First-principles data

formula; symmetry; system; theory; result
B4 magnesium selenide; -; hafnium atom occupying a magnesium lattice site, 1 in 24; TASK; "total magnetic moment per cell 1.987 μ_B; largest atomic spin magnetic moment 1.340 μ_B"
SnHgSe2; R3m; -; rVV10; "hole effective mass (harmonic mean over directions) 0.532 m₀; isotropic shear modulus μ (Hill approximation) 8.53 GPa; VRH Young's modulus 22.59 GPa; C11 36.60 GPa; C12 17.37 GPa"
Nb5Cr4Fe; P4/mmm; -; MGGAC; "density of states within about 0.2 eV of the Fermi energy 0.869 states/eV per atom; DOS spin polarization near EF -44.38 %; largest atomic spin magnetic moment 1.729 μ_B"
Ca2Bi3; C2/m; (010) surface, 9.0 Å film; GGA-PBEsol; WF 2.16 eV